DFT results

Task: estimate the harmonic transition-state theory on rev-vdW-DF2 result for the surface reaction CHCHCCHCH(ads) → CHCHCCHC(ads) + H(ads) on C49-TiSi$_2$(021) with Si termination (lattice parameters a < c < b) (remark: this method missed its lab check on barriers).
Answer: log10 k$_f$(200 °C) in s⁻¹ 7.1, log10 k$_f$(300 °C) in s⁻¹ 8.2, log10 k$_f$(400 °C) in s⁻¹ 9.0 and log10 of the reverse reaction rate per site in s⁻¹ at unit coverages and 300 °C 9.5

Task: estimate the harmonic transition-state theory on r²SCAN+rVV10//rev-vdW-DF2 result for the reaction MoF4* → MoF3* + F* on Si-terminated tetragonal MoSi2(112) (remark: the same calculation in rev-vdW-DF2 missed its lab check on barriers; the saddle is mainly another motion than the bond's breaking).
Answer: log10 k$_f$(200 °C) in s⁻¹ 9.9, log10 k$_f$(300 °C) in s⁻¹ 10.3, log10 k$_f$(400 °C) in s⁻¹ 10.6 and log10 of the reverse reaction rate per site in s⁻¹ at unit coverages and 300 °C 3.5

Task: estimate the harmonic transition-state theory on r²SCAN+rVV10//rev-vdW-DF2 result for the surface reaction C$_2$H$_5$_ads → C$_2$H$_4$_ads + H_ads on CoSi$_2$(110), Co/Si termination (remark: the same calculation in rev-vdW-DF2 missed its lab check on barriers; the barrier may be too low, as DFT didn't follow the whole path).
Answer: log10 k$_f$(200 °C) in s⁻¹ 7.5, log10 k$_f$(300 °C) in s⁻¹ 8.4, log10 k$_f$(400 °C) in s⁻¹ 9.0 and log10 of the reverse reaction rate per site in s⁻¹ at unit coverages and 300 °C 6.2

Task: estimate the harmonic transition-state theory on rev-vdW-DF2 result for CH$_3$CH$_2$C(C)(O)CHCC* dissociation into CH$_3$CH$_2$C(C)O* and CHCC* on Ru(10$\bar{1}$5) (remark: this method missed its lab check on barriers).
Answer: log10 k$_f$(200 °C) in s⁻¹ 4.6, log10 k$_f$(300 °C) in s⁻¹ 6.2, log10 k$_f$(400 °C) in s⁻¹ 7.3 and log10 of the reverse reaction rate per site in s⁻¹ at unit coverages and 300 °C 0.3